First-principles data

We ran r²SCAN+rVV10 on Mo(CO)6 adsorbed on a full inhibitor layer of acetylacetone (enol) (bound by Hacac → C5H7O2* + ½ H2; 3.4 per nm²) on bare TiN(100) surface (1.78 nm² cell) (remark: not checked against measurements; its electronic state is in doubt) and found that its adsorption energy of the intact molecule, negative when bound is -0.39 eV. We ran rev-vdW-DF2//r²SCAN+rVV10 on HfCl4 adsorbed on a full inhibitor layer of aniline (bound by aniline → C6H6N* + H*; 3.6 per nm²) on clean CoSi2(111) whose top three atomic planes are Si, Co and Si, in that order (1.10 nm² cell) (remark: not checked against measurements) and found that its adsorption energy of the intact molecule, negative when bound is -0.51 eV. We ran transition-state theory on ωB97M-V//r²SCAN+rVV10 on the reaction O-H* + Hf(NMe2)4 → O-Hf(NMe2)3* + HNMe2 (Hf(NMe2)4 = tetrakis(dimethylamido)hafnium) at a full inhibitor layer of (dimethylamino)trimethylsilane (bound by SiMe3(NMe2) + H* → SiC3H9* + C2H7N; 3.1 per nm²) on m-HfO2(-111) with surface hydroxyls present as bridging OH (2.3 nm⁻²) and terminal OH (2.3 nm⁻²) (1.31 nm² cell, gas at 10 Pa) (remark: not checked against measurements; from a constrained structure, not a true saddle; the final products' energy is unknown; with estimated vibrations) and found that its log10 of the net rate per site in s⁻¹ at 150 °C, ignoring competing reactions is -53.1, its log10 of the net rate per site in s⁻¹ at 250 °C, ignoring competing reactions is -44.6 and its log10 of the net rate per site in s⁻¹ at 350 °C, ignoring competing reactions is -38.8. When dimethylbis(methylcyclopentadienyl)hafnium adsorbed on a full inhibitor layer of aniline (bound by aniline → C6H6N* + ½ H2; 5.4 per nm²) on bare copper(111) (1.48 nm² cell) is calculated with transition-state theory on optB88-vdW//r²SCAN+rVV10 (remark: not checked against measurements; with estimated vibrations), the decadic logarithm of the molecular desorption rate constant in s⁻¹ at 150 °C is 11.5 and the decadic logarithm of the molecular desorption rate constant in s⁻¹ at 250 °C is 12.8.